We ran LDA on the (010) facet of lithium monophosphide (LiP) (No. 14) (film thickness 4.9 Å) (remark: doubtful: it includes the strain energy of another functional's geometry) and found that its surface energy is 0.72 J/m^2. When beta-Ti3Au (Pm-3n) is calculated with r2SCAN, the mean density of states in a window of roughly ±0.4 eV centred on EF is 0.977 states/eV per atom. When the (110) facet of CsCl-type GdAl (film thickness 5.1 Å) is calculated with rMS-RPBEl, the net spin moment is 3.89 μB per atom. We ran r2SCAN+SOC on the (001) facet of Ti4MoN4 (No. 87) (film thickness 8.4 Å) and found that its mean density of states in a window of roughly ±0.2 eV centred on EF is 0.459 states/eV per atom. We ran PBEsol on a neutral Cu-on-Pd antisite (next to 6 Cu and 6 Pd) in Pd5Cu4 (I4/mmm) (27-atom cell) and found that its mean density of states in a window of roughly ±0.4 eV centred on EF is 0.887 states/eV per atom. When the (110) surface of Fe3Co2Pt4Ni (Pmm2) (8.6 Å film) is calculated with HSE06, the net spin moment is 1.65 μB per atom. We ran r2SCAN+D3(BJ) on a neutral Ag-on-Cu antisite (4-fold site) in Sr2AgCu3As4 (P-4m2) (30-atom cell, from the pure elements) and found that its ΔEf is -0.10 eV. We ran r2SCAN on neutral antisite barium on the strontium sublattice (Ba_Sr) in BaSr2Ag6 (No. 191) (27-atom supercell) and found that its mean outward NN displacement Δr around the defect is 0.066 Å and its largest displacement magnitude among host-lattice atoms is 0.113 Å.